Computed values

Task: estimate the HSE06 result for a silicon-on-carbon substitution in AuCZr₂ (space group P6₃/mmc) (substituted fraction x = 1/8) (remark: doubtful: it includes the strain energy of another functional's geometry).
Answer: substitution energy 2.1 eV

Q: What does PBEsol give for an aluminum-on-germanium substitution in GaGeMn (space group P4/nmm) (substituted fraction x = 1/8)?
A: The electronic DOS in a window of about ±0.4 eV centered on the Fermi energy is 0.544 states/eV per atom, the spin polarization near EF is -33.20 %, the total spin moment per cell is 14.64 μB and the largest on-site spin moment is 1.940 μB.

Task: estimate the HSE06 result for the (100) surface of In4GaP5 (space group I-4) (13.7 Å film).
Answer: surface energy γ 1.0 J/m^2

Q: What does r2SCAN give for the Pd₃Pt(100) surface (space group I4/mmm) (7.8 Å thick layer)?
A: The avg. NN distance rNN is 2.698 Å, the extent of the slab's atomic coordinates along the surface normal is 5.898 Å and the closest atom–atom distance is 2.672 Å.

Task: estimate the rVV10 result for AsCo₄Sb₃ (space group Pmm2).
Answer: electronic DOS in a window of about ±0.4 eV centered on the Fermi energy 0.689 states/eV per atom

Q: What does r2SCAN+D3(BJ)-ATM give for a neutral In vacancy (site 4 of 8) in In8Te3Se4S (space group P3m1) (48-atom cell) (remark: doubtful)?
A: The total spin moment per cell is 0.399 μB and the largest on-site spin moment is 0.044 μB.

Task: estimate the LDA result for CSnY₃ (space group R3̄m).
Answer: electronic DOS in a window of about ±0.4 eV centered on the Fermi energy 0.422 states/eV per atom

Task: estimate the r2SCAN result for B₄C₄LiNa₃ (space group P6̄m2) (remark: doubtful: the gap is so narrow that the bands may be inverted).
Answer: CBM effective mass 0.30 mₑ

Q: What does AM05 give for the CoNi₄Pt₅(110) surface (space group P4/mmm) (7.6 Å thick layer)?
A: The workfunction is 5.0 eV.

Q: What does HSE06+D3 give for a sheet of silicon diselenide (space group P4̄m2) (3-layer)?
A: The VBM depth below vacuum is 5.4 eV.

Task: estimate the r2SCAN result for Al₂Ga₂In₂N₅P (space group C2).
Answer: average distance from N to its 4 nearest neighbors 2.031 Å and average distance from P to its 4 nearest neighbors 2.320 Å

Task: estimate the HISS result for Y3Pt2Ni (space group P21/m).
Answer: calculated bandgap 0.0 eV

Q: What does GW (G0W0@PBE) give for a (010) film of IrAsTe (about 12 Å thick, with S for the outermost Te)?
A: The calculated minimum direct band gap is 1.223 eV.

Q: What does r2SCAN give for Cr substituting for Mn in MnCo2Ge (space group Fm-3m) (12.5% Cr)?
A: The electronic DOS in a window of about ±0.4 eV centered on the Fermi energy is 0.375 states/eV per atom, the spin polarization near EF is 64.21 %, the total spin moment per cell is 39.1 μB and the largest on-site spin moment is 3.255 μB.

Q: What does r2SCAN give for AsCo₄Ga₂Nb₄Sb (space group I4̄)?
A: The hole eff. mass (directional harmonic avg.) is 0.465 mₑ and the energy of mixing ΔE_mix (reference states: Nb₂Co₂GaSb and Nb₂Co₂GaAs, both in space group I4̄2d) is 9.638 meV/atom.

Task: estimate the r2SCAN+D3(BJ) result for the (010) surface of Sc4CN (space group C2/m) (6.5 Å film).
Answer: electronic DOS in a window of about ±0.2 eV centered on the Fermi energy 0.911 states/eV per atom

Task: estimate the HISS result for the O₆SbTeTl(112̄0) surface (space group P312) (10.6 Å thick layer).
Answer: VBM depth below vacuum 8.4 eV

Task: estimate the PBEsol result for SnPbSi4Ge6 (space group C2).
Answer: E_f 0.1 eV/atom

Task: estimate the HSE12s result for the CN₃Nb₃W(112̄0) surface (space group P3m1) (7.3 Å thick layer) (remark: doubtful: it includes the strain energy of another functional's geometry).
Answer: surface energy γ 3.5 J/m^2

Task: estimate the HSE12 result for a sheet of Cl₂NbSe₂ (space group P1̄) (1-layer slab).
Answer: calculated bandgap 2.5 eV

Task: estimate the r2SCAN result for the C₄FeSc₃(010) surface (space group Immm) (6.5 Å thick layer).
Answer: surface energy γ 2.4 J/m^2

Q: What does r2SCAN+rVV10 give for the CrLiSe₂(112̄0) surface (space group R3̄m) (14.6 Å thick layer)?
A: The total magnetic moment per atom is 0.8 μ_B/atom.

Task: estimate the HSE06 result for Mg substituting for Ca (next to 8 Au, 4 Bi and 2 Ca) in Ca2Au3Bi (space group P6/mmm) (25% Mg) (remark: doubtful).
Answer: electronic DOS in a window of about ±0.4 eV centered on the Fermi energy 0.272 states/eV per atom

Q: What does HISS give for the GeSe₃Sn₂(112̄0) surface (space group P3m1) (4.1 Å thick layer) (remark: doubtful: it includes the strain energy of another functional's geometry)?
A: The surface energy γ is 0.1 J/m^2.